amorphous indium gallium zinc oxide with an atomic ratio of In:Ga:Zn = 4:1:1, O atom (of those within 4 Å) whose 1s level changes most at interstitial H (charge -1) by HSE06 ΔSCF on r2SCAN geometries (remark: not checked against measurements; a learned potential made the glass; some sites aren't minima in HSE06; some sites include a lasting rearrangement of the glass; most sites probably have a lower form) => 1-standard-deviation spread of the O 1s XPS chemical shift over 16 sites 0.41 eV
amorphous indium gallium zinc oxide with an atomic ratio of In:Ga:Zn = 3:2:1, O atom (of those within 4 Å) whose 1s level changes most at an O vacancy holding one H (charge -1; with two electrons trapped on metals) by r2SCAN ΔSCF (remark: not checked against measurements; a learned potential made the glass; most sites may ionize in a larger cell; some sites include a lasting rearrangement of the glass; most sites are probably less stable than at charge +1) => 1-standard-deviation spread of the O 1s XPS chemical shift over 6 sites 0.35 eV
amorphous Ga-Zn oxide (Ga:Zn = 1:1), hydroxyl's O at interstitial H (charge +1) by r2SCAN ΔSCF (remark: a learned potential made the glass; some sites include a lasting rearrangement of the glass) => 1-standard-deviation spread of the O 1s XPS chemical shift over 7 sites 0.41 eV
amorphous In-Ga oxide (In:Ga = 3:1), hydroxyl's O at an O vacancy holding two H (charge +2) by HSE06 ΔSCF on r2SCAN geometries (remark: a learned potential made the glass; some sites include a lasting rearrangement of the glass) => 1-standard-deviation spread of the O 1s XPS chemical shift over 4 sites 0.48 eV
InGaZnO4 (amorphous, low density, 4.75 g/cm³), hydroxyl's O at interstitial H (charge -1; with two electrons trapped on metals) by r2SCAN ΔSCF (remark: a learned potential made the glass; some sites may ionize in a larger cell; some sites include a lasting rearrangement of the glass; most sites are probably less stable than at charge +1) => 1-standard-deviation spread of the O 1s XPS chemical shift over 32 sites 0.51 eV
amorphous indium gallium zinc oxide with an atomic ratio of In:Ga:Zn = 2:3:1, hydroxyl's O at interstitial H (charge -1; with two electrons trapped on metals) by LAK ΔSCF on r2SCAN geometries (remark: a learned potential made the glass; some sites may ionize in a larger cell; some sites include a lasting rearrangement of the glass; most sites are probably less stable than at charge +1) => 1-standard-deviation spread of the O 1s XPS chemical shift over 8 sites 0.38 eV
amorphous In-Ga-Zn oxide (In:Ga:Zn = 2:2:1), hydroxyl's O at interstitial H (charge -1; with two electrons trapped on metals) by r2SCAN ΔSCF (remark: a learned potential made the glass; some sites may ionize in a larger cell; some sites aren't minima in HSE06; some sites include a lasting rearrangement of the glass; most sites are probably less stable than at charge +1) => 1-standard-deviation spread of the O 1s XPS chemical shift over 32 sites 0.49 eV
amorphous indium gallium zinc oxide with an atomic ratio of In:Ga:Zn = 2:1:2, hydroxyl's O at an O vacancy holding two H (charge +2) by HSE06 ΔSCF on r2SCAN geometries (remark: a learned potential made the glass; some sites aren't minima in HSE06) => 1-standard-deviation spread of the O 1s XPS chemical shift over 4 sites 0.31 eV
amorphous In-Ga-Zn oxide (In:Ga:Zn = 3:1:1), O atom (of those within 4 Å) whose 1s level changes most at interstitial H (charge -1) by HSE06 ΔSCF on r2SCAN geometries (remark: not checked against measurements; a learned potential made the glass; most sites include a lasting rearrangement of the glass; most sites probably have a lower form) => 1-standard-deviation spread of the O 1s XPS chemical shift over 16 sites 0.42 eV
indium zinc oxide (amorphous, 1 In per 2 Zn), O atom (of those within 4 Å) whose 1s level changes most at an O vacancy (charge +2) by HSE06 ΔSCF on r2SCAN geometries (remark: not checked against measurements; a learned potential made the glass; some sites aren't minima in HSE06; some sites include a lasting rearrangement of the glass) => 1-standard-deviation spread of the O 1s XPS chemical shift over 8 sites 0.16 eV
amorphous indium gallium zinc oxide with an atomic ratio of In:Ga:Zn = 1:1:4, hydroxyl's O at interstitial H (charge -1; with two electrons trapped on metals) by LAK ΔSCF on r2SCAN geometries (remark: a learned potential made the glass; most sites may ionize in a larger cell; some sites aren't minima in HSE06; some sites include a lasting rearrangement of the glass; most sites are probably less stable than at charge +1) => 1-standard-deviation spread of the O 1s XPS chemical shift over 16 sites 0.59 eV
amorphous indium gallium zinc oxide with an atomic ratio of In:Ga:Zn = 1:3:6, O atom (of those within 4 Å) whose 1s level changes most at an O vacancy holding one H (charge -1; with two electrons trapped on metals) by HSE06 ΔSCF on r2SCAN geometries (remark: not checked against measurements; a learned potential made the glass; some sites may ionize in a larger cell; some sites aren't minima in HSE06; some sites include a lasting rearrangement of the glass; most sites are probably less stable than at charge +1) => 1-standard-deviation spread of the O 1s XPS chemical shift over 12 sites 0.46 eV